DFT results

| Crystal | Symmetry | Functional | Result |
|---|---|---|---|
| AgBiO2 | C2/m | r2SCAN | distance to the next valence band 0.01 eV |
| Ni2Se3 | P-31c | HSE06 | sizes of the largest moments within atomic spheres (Ni) 1.23 μB; sizes of the largest moments within atomic spheres (Se) 0.14 μB |
| SrNbV2O8 | P-3m1 | r2SCAN+U | states at the Fermi level per eV per atom of its element (Sr 4d) 0.011; states at the Fermi level per eV per atom of its element (Nb 4d) 0.56; states at the Fermi level per eV per atom of its element (V 3d) 0.45; states at the Fermi level per eV per atom of its element (O 2p) 0.039 |
| ZrIr6Ga5 | Cmmm | r2SCAN | colour CIELAB (L*) 75; colour CIELAB (a*) 2; colour CIELAB (b*) 3; colour CIELAB (C*) 3 |